Computed values

Crystal & Symmetry & Case & Method & Remark & Result \\
\hline
ordered In0.4Ga0.6As & Imm2 & +1% equibiaxial strain in (001) & DFT-r2SCAN & - & average volume per atom 25.2 Å3/atom \\
As2Ga3In3N3P & P1 & - & DFT-r2SCAN & - & average volume per atom 18.6 Å3/atom \\
B2 MnPd & Pm-3m & +2.4% biaxial strain in the (001) plane & WC & not the ground state; doubtful & energy difference ΔE with respect to the unstrained lattice -2.828 meV atom⁻¹ \\
AlGaHf6N2 & Amm2 & uniaxially strained by -0.8% along [001] & DFT-r2SCAN & - & a 8.771 Å; lattice parameter b 3.324 Å; c lattice constant 11.20 Å; mass density 12.17 g cm⁻³; mean distance to the closest neighbouring atom 2.349 Å; min. Hf–1NN distance 2.231 Å \\
AgAs3Pb2 & Cc & - & DFT-r2SCAN & - & mass density 6.939 g cm⁻³; mean distance to the closest neighbouring atom 2.612 Å; a 7.582 Å; lattice parameter b 13.18 Å; c lattice constant 7.601 Å; angle between the a and c axes of the conventional cell 109.7 deg \\
Ta2MoCo9 & R3m & - & MACE-MPA-0 (machine-learned potential) & - & bulk modulus 232 GPa \\
Sc4SeZr & C2/c & - & DFT (LDA) & - & DOS within ~0.4 eV of E_F 1.139 states/eV per atom \\
CdHgMg4Se6 & P1 & - & DFT-PBEsol & - & effective mass of electrons 0.15 m₀ \\